{"formula": "Mn2CuC", "sg": "R-3m", "xc": "AM05", "magnetic moment per atom [μB per atom]": 1.2}
{"formula": "ZrTa3C4", "sg": "C2/m", "case": "+1.6% uniaxial strain along [100]", "xc": "vdW-DF-cx", "calculated Eg [eV]": 0.0}
{"formula": "CoNiAgCu", "sg": "Pmm2, orthorhombic", "xc": "MACE-MPA-0 (machine-learned potential)", "remark": "without LO-TO splitting", "highest optical phonon frequency at Γ [cm⁻¹]": 244}
{"formula": "Cu₅Zn₄Ga", "sg": "P4/mmm, tetragonal", "xc": "hybrid DFT (HSE06)", "near-Fermi-level density of states (DOS, window half-width ≈ 0.2 eV) [states/eV per atom]": 0.192}
{"formula": "Pb₃Si₃N₈", "sg": "P6̄, hexagonal", "xc": "PET-OMAD-S (machine-learned potential)", "C44 [GPa]": 47.83, "Poisson's ratio from the Hill-averaged bulk and shear moduli": 0.262, "vL (polycrystal) [km s⁻¹]": 5.276, "aggregate shear-wave velocity VS [km s⁻¹]": 2.996, "Debye temperature derived from elastic moduli [K]": 415.1}
{"formula": "CsK2Ag3C6", "sg": "C2/m", "xc": "hybrid DFT (HSE06)", "mean Cs-site bond distance (CN = 8) [angstrom]": 3.337}
{"formula": "Mg₂Zn₂S₂TeSe", "sg": "Pm, monoclinic", "xc": "DFT (r2SCAN)", "calculated direct band gap [eV]": 1.596}
{"formula": "MgCdZn₄Se₆", "sg": "P3m1, trigonal", "xc": "DFT (r2SCAN)", "formation energy per atom [eV atom⁻¹]": -0.9}